{"formula": "ordered In₀.₅GaAl₀.₅O₃", "sg": "R3", "case": "Vac_In[0], 40-site supercell, all Δμ = 0 relative to the elemental phases", "xc": "DFT (r2SCAN)", "E_form [eV]": 8.41}